Q: What does PBE+D3(BJ) give for brucite-type H2CdO2 (-1.5% uniaxial strain along [0001])?
A: The static dielectric constant is 8.1.

Q: What does PBE+D3(BJ) give for matlockite-type BiOCl (+1% uniaxial strain along [001])?
A: The static dielectric constant is 39.9.

Q: What does PBEsol give for LiGaMo2O8 (space group P-1) (-3.6% biaxial strain in the (010) plane)?
A: The static dielectric constant is 11.2.

Task: estimate the PBE result for BaTiO3 (space group Amm2) (-3% biaxial strain in the (010) plane).
Answer: static dielectric constant 39.7
When unstrained BaTiO3 (orthorhombic perovskite, Amm2) is measured, the static permittivity is 800 (213 to 268 K, approximate, below 100 MHz).

Task: estimate the r2SCAN result for Mg2CdZn2S5 (space group Imm2).
Answer: static dielectric constant 7.7

Q: What does PBEsol give for SnSiC2 (space group P3m1)?
A: The static dielectric constant is 11.9.

Q: What does PBE give for α-CsCl (+0.5% biaxial strain in the (001) plane)?
A: The static dielectric constant is 10.3.
Measurements on unstrained CsCl (Pm-3m) find a static permittivity of 7.2 (infrared reflectivity oscillator fit).

Q: What does PBE give for AlP (space group F-43m) (on the lattice of AlAs)?
A: The static dielectric constant is 11.5.
Measurements on unstrained AlP (zincblende, F-43m) find a static permittivity of 9.8 (298 K).